Simulation summary

crystal & system & functional & remark & result \\
\hline
amorphous In-Ga-Zn oxide (In:Ga:Zn = 2:1:3) & O atom (bonded to 4 Zn; 3.35 Å from the defect) at an O vacancy holding two H (charge +2; as one H on metal and a hydroxyl; the missing O was bonded to 2 In and 2 Zn; nearest metals In at 2.1 Å, In at 2.2 Å, Zn at 2.6 Å, Zn at 3.1 Å and Zn at 3.2 Å) & r2SCAN & not checked against measurements; a learned potential made the glass; without the cell's charged background, about 0.2 eV higher per unit of positive charge; with the core hole its sign may differ & initial-state O 1s core-level shift (CLS) from the mean O binding energy in the defect-free film 0.81 eV; initial-state contribution to the O 1s binding energy shift, referenced to the same atom with no defect present 0.47 eV \\
In-Ga-Zn oxide (amorphous, 1:1:2 metal atomic ratio) & O atom (bonded to 2 In and 2 Zn; to 2 In and 1 Zn without the defect; 3.96 Å from the defect) at an O vacancy holding two H (charge +2; as one H on metal and a hydroxyl; the missing O was bonded to 2 In and 2 Zn; nearest metals Zn at 1.9 Å, In at 2.2 Å, In at 2.5 Å, Zn at 2.6 Å and Ga at 3.3 Å) & r2SCAN & not checked against measurements; a learned potential made the glass; without the cell's charged background, about 0.2 eV higher per unit of positive charge; with the core hole its sign may differ & initial-state O 1s core-level shift (CLS) from the mean O binding energy in the defect-free film 0.32 eV; initial-state contribution to the O 1s binding energy shift, referenced to the same atom with no defect present 0.91 eV \\
amorphous ternary oxide containing gallium and zinc in a mole ratio of 5 to 1 & O atom (bonded to 3 Ga; 3.44 Å from the defect) at interstitial H (charge +1; as a hydroxyl; nearest metals Ga at 2.4 Å, Ga at 2.5 Å, Ga at 2.9 Å, Ga at 3.1 Å and Zn at 3.3 Å) & r2SCAN & not checked against measurements; a learned potential made the glass; without the cell's charged background, about 0.2 eV higher per unit of positive charge; with the core hole its sign may differ & initial-state O 1s core-level shift (CLS) from the mean O binding energy in the defect-free film 0.60 eV; initial-state contribution to the O 1s binding energy shift, referenced to the same atom with no defect present 0.00 eV \\
amorphous ternary oxide containing indium and gallium in a mole ratio of 1 to 2 & O atom (bonded to 1 In and 2 Ga; 1.95 Å from the defect) at interstitial H (charge -1; as a hydroxyl; nearest metals Ga at 2.5 Å, In at 2.7 Å, Ga at 2.8 Å, Ga at 3.0 Å and In at 3.1 Å) & r2SCAN & not checked against measurements; a learned potential made the glass; metals trap two of the electrons, and in HSE06 such forms are almost never as stable as charge +1; without the cell's charged background, about 0.2 eV higher per unit of positive charge; with the core hole its sign may differ & initial-state O 1s core-level shift (CLS) from the mean O binding energy in the defect-free film 0.13 eV; initial-state contribution to the O 1s binding energy shift, referenced to the same atom with no defect present -0.29 eV \\
amorphous ternary oxide containing indium and zinc in a mole ratio of 1 to 5 & O atom (bonded to 4 Zn; 3.63 Å from the defect) at an O vacancy (charge 0; the missing O was bonded to 4 Zn; nearest metals Zn at 1.7 Å, Zn at 1.8 Å, Zn at 1.9 Å, Zn at 2.1 Å and Zn at 3.2 Å) & r2SCAN & not checked against measurements; a learned potential made the glass; it may ionize in a larger cell; with the core hole its sign may differ & initial-state O 1s core-level shift (CLS) from the mean O binding energy in the defect-free film -0.03 eV; initial-state contribution to the O 1s binding energy shift, referenced to the same atom with no defect present -0.04 eV \\
amorphous In-Zn oxide (In:Zn = 2:1) & O atom (neighbours Zn at 1.92 Å (which has 4 O), In at 2.07 Å (6 O), In at 2.09 Å (5 O)), defect-free, quenched sample 4 & r2SCAN & not checked against measurements; a learned potential made the glass & initial-state O 1s core-level shift (CLS) from the mean O binding energy in the defect-free film -0.66 eV \\
Ga2O3 (amorphous) & O atom (bonded to 3 Ga; 2.66 Å from the defect) at interstitial H (charge -1; as a hydroxyl; nearest metals Ga at 2.4 Å, Ga at 2.5 Å, Ga at 2.6 Å, Ga at 2.6 Å and Ga at 2.9 Å) & r2SCAN & not checked against measurements; a learned potential made the glass; metals trap two of the electrons; includes a lasting rearrangement of the glass; without the cell's charged background, about 0.2 eV higher per unit of positive charge; with the core hole its sign may differ & initial-state O 1s core-level shift (CLS) from the mean O binding energy in the defect-free film -0.18 eV; initial-state contribution to the O 1s binding energy shift, referenced to the same atom with no defect present -0.23 eV \\
amorphous In-Ga-Zn oxide (In:Ga:Zn = 4:1:1) & O atom (bonded to 1 In and 2 Zn; 2.92 Å from the defect) at an O vacancy (charge +2; the missing O was bonded to 2 In and 1 Ga; nearest metals In at 2.3 Å, Ga at 2.6 Å, In at 2.8 Å, Zn at 3.0 Å and In at 3.8 Å) & r2SCAN & not checked against measurements; a learned potential made the glass; without the cell's charged background, about 0.2 eV higher per unit of positive charge; with the core hole its sign may differ & initial-state O 1s core-level shift (CLS) from the mean O binding energy in the defect-free film -0.17 eV; initial-state contribution to the O 1s binding energy shift, referenced to the same atom with no defect present 0.22 eV \\
In-Ga-Zn oxide (amorphous, 1:3:6 metal atomic ratio) & O atom (neighbours Zn at 1.90 Å (which has 3 O), Zn at 1.95 Å (4 O), Zn at 1.98 Å (4 O), Zn at 2.04 Å (4 O); 2.84 Å from the defect) at interstitial H (charge -1; as H on metal; nearest metals Zn at 1.6 Å, Zn at 1.7 Å, Zn at 2.8 Å, Zn at 2.8 Å and Ga at 2.9 Å) & r2SCAN & not checked against measurements; a learned potential made the glass; usually not the lowest form at this charge; includes a lasting rearrangement of the glass; without the cell's charged background, about 0.2 eV higher per unit of positive charge; with the core hole its sign may differ & initial-state O 1s core-level shift (CLS) from the mean O binding energy in the defect-free film -0.81 eV; initial-state contribution to the O 1s binding energy shift, referenced to the same atom with no defect present -0.65 eV \\
amorphous ternary oxide containing indium and gallium in a mole ratio of 2 to 1 & O atom (bonded to 1 In and 2 Ga; 2.86 Å from the defect) at an O vacancy holding one H (charge +1; as H on metal; the missing O was bonded to 2 In and 1 Ga; nearest metals Ga at 1.9 Å, In at 2.1 Å, In at 2.7 Å, In at 3.3 Å and In at 3.5 Å) & r2SCAN & not checked against measurements; a learned potential made the glass; without the cell's charged background, about 0.2 eV higher per unit of positive charge; with the core hole its sign may differ & initial-state O 1s core-level shift (CLS) from the mean O binding energy in the defect-free film -0.20 eV; initial-state contribution to the O 1s binding energy shift, referenced to the same atom with no defect present 0.18 eV \\
amorphous ternary oxide containing indium and zinc in a mole ratio of 1 to 2 & O atom (bonded to 2 In and 2 Zn; 2.97 Å from the defect) at an O vacancy (charge 0; the missing O was bonded to 2 In and 2 Zn; nearest metals Zn at 1.7 Å, In at 2.1 Å, In at 2.1 Å, Zn at 2.7 Å and Zn at 3.3 Å) & r2SCAN & not checked against measurements; a learned potential made the glass; it may ionize in a larger cell; with the core hole its sign may differ & initial-state O 1s core-level shift (CLS) from the mean O binding energy in the defect-free film 0.26 eV; initial-state contribution to the O 1s binding energy shift, referenced to the same atom with no defect present 0.04 eV \\
amorphous In-Ga-Zn oxide (In:Ga:Zn = 2:1:2) & O atom (bonded to 3 In; 3.07 Å from the defect) at an O vacancy holding one H (charge +1; as H on metal; the missing O was bonded to 1 Ga and 3 Zn; nearest metals Zn at 2.0 Å, Zn at 2.2 Å, Ga at 2.3 Å, Zn at 2.7 Å and Zn at 3.3 Å) & r2SCAN & not checked against measurements; a learned potential made the glass; without the cell's charged background, about 0.2 eV higher per unit of positive charge; with the core hole its sign may differ & initial-state O 1s core-level shift (CLS) from the mean O binding energy in the defect-free film -0.32 eV; initial-state contribution to the O 1s binding energy shift, referenced to the same atom with no defect present 0.06 eV \\
In-Ga-Zn oxide (amorphous, 1:4:1 metal atomic ratio) & O atom (bonded to 1 In and 2 Ga; 3.43 Å from the defect) at an O vacancy with one H 2.6 Å away (charge -1; as H on metal; the missing O was bonded to 1 In and 2 Ga; the metals nearest to the vacant site are Ga at 1.4 Å, In at 1.9 Å, Ga at 2.1 Å, Zn at 3.1 Å and Ga at 3.4 Å) & r2SCAN & not checked against measurements; a learned potential made the glass; metals trap two of the electrons, and in HSE06 such forms are almost never as stable as charge +1; without the cell's charged background, about 0.2 eV higher per unit of positive charge; with the core hole its sign may differ & initial-state O 1s core-level shift (CLS) from the mean O binding energy in the defect-free film -0.38 eV; initial-state contribution to the O 1s binding energy shift, referenced to the same atom with no defect present -0.24 eV \\
amorphous In-Zn oxide (In:Zn = 1:1) & O atom (bonded to 1 In and 3 Zn; 3.32 Å from the defect) at interstitial H (charge -1; as a hydroxyl; nearest metals Zn at 2.5 Å, Zn at 2.5 Å, In at 2.6 Å, In at 2.9 Å and In at 3.1 Å) & r2SCAN & not checked against measurements; a learned potential made the glass; it may ionize in a larger cell; metals trap two of the electrons, and in HSE06 such forms are almost never as stable as charge +1; includes a lasting rearrangement of the glass; without the cell's charged background, about 0.2 eV higher per unit of positive charge; with the core hole its sign may differ & initial-state O 1s core-level shift (CLS) from the mean O binding energy in the defect-free film -0.18 eV; initial-state contribution to the O 1s binding energy shift, referenced to the same atom with no defect present 0.01 eV \\
amorphous ternary oxide containing gallium and zinc in a mole ratio of 1 to 5 & O atom (neighbours Ga at 1.81 Å (which has 4 O), Zn at 1.87 Å (4 O), Zn at 1.91 Å (4 O); 3.98 Å from the defect) at an O vacancy holding one H (charge +1; as H on metal; the missing O was bonded to 4 Zn; nearest metals Zn at 1.6 Å, Zn at 2.0 Å, Zn at 2.1 Å, Zn at 2.9 Å and Zn at 3.5 Å) & r2SCAN & not checked against measurements; a learned potential made the glass; without the cell's charged background, about 0.2 eV higher per unit of positive charge; with the core hole its sign may differ & initial-state O 1s core-level shift (CLS) from the mean O binding energy in the defect-free film -0.34 eV; initial-state contribution to the O 1s binding energy shift, referenced to the same atom with no defect present -0.41 eV \\
amorphous InGaZnO4 quenched at 270 K/ps & O atom (bonded to 3 In and 1 Zn; 3.85 Å from the defect) at an O vacancy with one H 4.6 Å away (charge +1; as H on metal; the missing O was bonded to 1 In and 3 Zn; the metals nearest to the vacant site are Zn at 1.9 Å, Zn at 2.3 Å, In at 2.6 Å, Zn at 2.9 Å and Ga at 3.2 Å) & r2SCAN & not checked against measurements; a learned potential made the glass; includes a lasting rearrangement of the glass; without the cell's charged background, about 0.2 eV higher per unit of positive charge; with the core hole its sign may differ & initial-state O 1s core-level shift (CLS) from the mean O binding energy in the defect-free film -0.21 eV; initial-state contribution to the O 1s binding energy shift, referenced to the same atom with no defect present -0.64 eV \\
amorphous ternary oxide containing indium and gallium in a mole ratio of 3 to 1 & O atom (bonded to 2 In and 1 Ga; 3.12 Å from the defect) at an O vacancy (charge 0; the missing O was bonded to 2 In and 1 Ga; nearest metals In at 1.6 Å, Ga at 1.6 Å, In at 2.3 Å, In at 3.2 Å and Ga at 3.5 Å) & r2SCAN & not checked against measurements; a learned potential made the glass; with the core hole its sign may differ & initial-state O 1s core-level shift (CLS) from the mean O binding energy in the defect-free film 0.53 eV; initial-state contribution to the O 1s binding energy shift, referenced to the same atom with no defect present 0.00 eV \\
In-Ga-Zn oxide (amorphous, 5:1:6 metal atomic ratio) & O atom (bonded to 3 In and 1 Zn; 2.71 Å from the defect) at an O vacancy (charge +2; the missing O was bonded to 2 In and 2 Zn; nearest metals In at 2.2 Å, Zn at 2.5 Å, Zn at 2.5 Å, Zn at 2.9 Å and Zn at 3.2 Å) & r2SCAN & not checked against measurements; a learned potential made the glass; includes a lasting rearrangement of the glass; without the cell's charged background, about 0.2 eV higher per unit of positive charge; with the core hole its sign may differ & initial-state O 1s core-level shift (CLS) from the mean O binding energy in the defect-free film -0.37 eV; initial-state contribution to the O 1s binding energy shift, referenced to the same atom with no defect present 0.07 eV \\
amorphous Ga-Zn oxide (Ga:Zn = 2:1) & O atom (bonded to 2 Ga and 1 Zn; 2.50 Å from the defect) at interstitial H (charge -1; as H on metal; nearest metals Zn at 1.6 Å, Ga at 1.8 Å, Ga at 2.9 Å, Zn at 3.1 Å and Zn at 3.2 Å) & r2SCAN & not checked against measurements; a learned potential made the glass; usually not the lowest form at this charge; without the cell's charged background, about 0.2 eV higher per unit of positive charge; with the core hole its sign may differ & initial-state O 1s core-level shift (CLS) from the mean O binding energy in the defect-free film -0.50 eV; initial-state contribution to the O 1s binding energy shift, referenced to the same atom with no defect present -0.13 eV \\
amorphous In-Ga-Zn oxide (In:Ga:Zn = 2:3:1) & O atom (bonded to 1 In and 2 Ga; 2.77 Å from the defect) at an O vacancy with one H 6.0 Å away (charge -1; as H on metal; the missing O was bonded to 1 In and 2 Ga; the metals nearest to the vacant site are In at 2.0 Å, Zn at 2.3 Å, Ga at 2.5 Å, Ga at 3.0 Å and In at 3.1 Å) & r2SCAN & not checked against measurements; a learned potential made the glass; it may ionize in a larger cell; metals trap two of the electrons, and in HSE06 such forms are almost never as stable as charge +1; without the cell's charged background, about 0.2 eV higher per unit of positive charge; with the core hole its sign may differ & initial-state O 1s core-level shift (CLS) from the mean O binding energy in the defect-free film 0.24 eV; initial-state contribution to the O 1s binding energy shift, referenced to the same atom with no defect present 0.30 eV \\
In-Ga-Zn oxide (amorphous, 3:1:1 metal atomic ratio) & O atom (bonded to 4 In; 3.84 Å from the defect) at an O vacancy (charge 0; the missing O was bonded to 3 In and 1 Zn; nearest metals In at 1.8 Å, In at 2.1 Å, Zn at 2.4 Å, In at 2.4 Å and Ga at 2.9 Å) & r2SCAN & not checked against measurements; a learned potential made the glass; with the core hole its sign may differ & initial-state O 1s core-level shift (CLS) from the mean O binding energy in the defect-free film 0.41 eV; initial-state contribution to the O 1s binding energy shift, referenced to the same atom with no defect present 0.12 eV \\
In-Ga-Zn oxide (amorphous, 3:2:1 metal atomic ratio) & O atom (bonded to 3 In; 3.04 Å from the defect) at an O vacancy holding one H (charge -1; as H on metal; the missing O was bonded to 2 In, 1 Ga and 1 Zn; nearest metals Ga at 2.1 Å, In at 2.1 Å, Zn at 2.5 Å, In at 2.5 Å and In at 3.6 Å) & r2SCAN & not checked against measurements; a learned potential made the glass; metals trap two of the electrons, and in HSE06 such forms are almost never as stable as charge +1; includes a lasting rearrangement of the glass; without the cell's charged background, about 0.2 eV higher per unit of positive charge; with the core hole its sign may differ & initial-state O 1s core-level shift (CLS) from the mean O binding energy in the defect-free film -0.61 eV; initial-state contribution to the O 1s binding energy shift, referenced to the same atom with no defect present -0.32 eV \\
amorphous ternary oxide containing gallium and zinc in a mole ratio of 1 to 2 & O atom (bonded to 1 Ga and 3 Zn; 3.91 Å from the defect) at an O vacancy (charge 0; the missing O was bonded to 3 Ga and 1 Zn; nearest metals Ga at 1.6 Å, Ga at 1.7 Å, Ga at 2.1 Å, Zn at 2.4 Å and Ga at 3.1 Å) & r2SCAN & not checked against measurements; a learned potential made the glass; with the core hole its sign may differ & initial-state O 1s core-level shift (CLS) from the mean O binding energy in the defect-free film 0.37 eV; initial-state contribution to the O 1s binding energy shift, referenced to the same atom with no defect present 0.07 eV \\
amorphous ternary oxide containing gallium and zinc in a mole ratio of 1 to 1 & O atom (bonded to 2 Ga and 2 Zn; 2.72 Å from the defect) at an O vacancy holding two H (charge 0; as two H on metals; the missing O was bonded to 2 Ga and 1 Zn; nearest metals Ga at 1.7 Å, Ga at 2.0 Å, Zn at 2.4 Å, Zn at 3.0 Å and Zn at 3.3 Å) & r2SCAN & not checked against measurements; a learned potential made the glass; with the core hole its sign may differ & initial-state O 1s core-level shift (CLS) from the mean O binding energy in the defect-free film -0.35 eV; initial-state contribution to the O 1s binding energy shift, referenced to the same atom with no defect present -0.15 eV \\
amorphous ternary oxide containing indium and zinc in a mole ratio of 5 to 1 & O atom (bonded to 4 In; 3.78 Å from the defect) at interstitial H (charge -1; as a hydroxyl; nearest metals Zn at 2.4 Å, In at 2.6 Å, In at 2.6 Å, In at 2.7 Å and In at 2.9 Å) & r2SCAN & not checked against measurements; a learned potential made the glass; metals trap two of the electrons, and in HSE06 such forms are almost never as stable as charge +1; includes a lasting rearrangement of the glass; without the cell's charged background, about 0.2 eV higher per unit of positive charge; with the core hole its sign may differ & initial-state O 1s core-level shift (CLS) from the mean O binding energy in the defect-free film -0.11 eV; initial-state contribution to the O 1s binding energy shift, referenced to the same atom with no defect present 0.06 eV \\
amorphous In-Ga oxide (In:Ga = 1:1) & O atom (bonded to 3 In; 2.99 Å from the defect) at an O vacancy (charge +2; the missing O was bonded to 2 In and 2 Ga; nearest metals Ga at 2.0 Å, Ga at 2.1 Å, In at 2.4 Å, In at 2.5 Å and Ga at 3.2 Å) & r2SCAN & not checked against measurements; a learned potential made the glass; without the cell's charged background, about 0.2 eV higher per unit of positive charge; with the core hole its sign may differ & initial-state O 1s core-level shift (CLS) from the mean O binding energy in the defect-free film -0.50 eV; initial-state contribution to the O 1s binding energy shift, referenced to the same atom with no defect present 0.31 eV \\
amorphous ternary oxide containing indium and gallium in a mole ratio of 1 to 5 & O atom (bonded to 1 In and 2 Ga; 3.26 Å from the defect) at an O vacancy holding one H (charge +1; as H on metal; the missing O was bonded to 3 Ga; nearest metals Ga at 1.8 Å, Ga at 2.0 Å, Ga at 2.1 Å, Ga at 3.1 Å and Ga at 3.6 Å) & r2SCAN & not checked against measurements; a learned potential made the glass; without the cell's charged background, about 0.2 eV higher per unit of positive charge; with the core hole its sign may differ & initial-state O 1s core-level shift (CLS) from the mean O binding energy in the defect-free film 0.04 eV; initial-state contribution to the O 1s binding energy shift, referenced to the same atom with no defect present -0.03 eV \\
In-Ga-Zn oxide (amorphous, 5:1:3 metal atomic ratio) & O atom (bonded to 1 Ga and 2 Zn; 1.67 Å from the defect) at interstitial H (charge -1; as a hydroxyl; nearest metals Zn at 2.3 Å, Zn at 2.4 Å, In at 2.5 Å, Zn at 2.7 Å and Ga at 2.8 Å) & r2SCAN & not checked against measurements; a learned potential made the glass; the structure isn't a minimum in HSE06; it may ionize in a larger cell; metals trap two of the electrons, and in HSE06 such forms are almost never as stable as charge +1; includes a lasting rearrangement of the glass; without the cell's charged background, about 0.2 eV higher per unit of positive charge; with the core hole its sign may differ & initial-state O 1s core-level shift (CLS) from the mean O binding energy in the defect-free film 0.13 eV; initial-state contribution to the O 1s binding energy shift, referenced to the same atom with no defect present -0.32 eV \\
In-Ga-Zn oxide (amorphous, 10:1:1 metal atomic ratio) & O atom (bonded to 3 In and 1 Ga; 3.37 Å from the defect) at an O vacancy with one H 3.6 Å away (charge -1; as H on metal; the missing O was bonded to 3 In and 1 Zn; the metals nearest to the vacant site are In at 1.7 Å, In at 2.0 Å, In at 2.3 Å, In at 3.5 Å and In at 3.9 Å) & r2SCAN & not checked against measurements; a learned potential made the glass; it may ionize in a larger cell; metals trap two of the electrons, and in HSE06 such forms are almost never as stable as charge +1; without the cell's charged background, about 0.2 eV higher per unit of positive charge; with the core hole its sign may differ & initial-state O 1s core-level shift (CLS) from the mean O binding energy in the defect-free film 0.34 eV; initial-state contribution to the O 1s binding energy shift, referenced to the same atom with no defect present 0.03 eV \\